compound; system; functional; remark; result
Cl on O's site in amorphous In-Ga-Zn oxide (In:Ga:Zn = 1:1:4); mean over sites; DD-PBE0; "a learned potential made the glass; not checked against measurements; a lower hop is often missed; one hop doesn't show how mobile it is"; minimum hopping barrier Eb of Cl in charge state +1 1.32 eV
H at an interstitial site in amorphous In-Al-Zn oxide (In:Al:Zn = 3:1:2 at. ratio); mean value over the sites; r²SCAN; "a learned potential made the glass; not checked against measurements; in r2SCAN it would probably ionise first at some sites"; lowest single-jump barrier, M–H → M′–H, charge -1 0.74 eV
F at an interstitial site in amorphous In-Ga-Zn oxide (In:Ga:Zn = 1:3:6 at. ratio); mean value over the sites; HISS; "a learned potential made the glass; not checked against measurements; a lower hop is often missed; one hop doesn't show how mobile it is"; minimum hopping barrier Eb of F in charge state -1 0.90 eV
O interstitial in amorphous InGaZnO4 (cooling rate 3 K/ps); mean value over the sites; HISS; "a learned potential made the glass; not checked against measurements; it may sooner change its charge at some sites; a lower hop is often missed"; lowest single-hop barrier (charge -2, the spare oxide ion moves on) 0.79 eV